Computed values

## Zn3AsCl2I [Pm]
PBEsol results
electron effective mass m*: 0.19 m₀

## As1 Ge1 Rb1 [#156]
r²SCAN results
electron effective mass m*: 0.21 m₀

## MgSc2O4 [Imma]
r²SCAN results
electron effective mass m*: 1.05 m₀

## Ge4 Mg1 O9 [#5]
r2SCAN+rVV10 results
electron effective mass m*: 0.33 m₀